The reaction O-H* + ZrBr4 → O-ZrBr3* + HBr (first ligand exchange) on hydroxylated HfO₂(1̄11) of the monoclinic phase, with 2.3 terminal and 2.3 bridging OH groups per nm² (1.31 nm² supercell) was studied in r2SCAN+rVV10 (remark: includes a rearrangement of the surface; other bonds change too), where its zero-point correction to the adsorption energy before reaction equals 0.02 eV.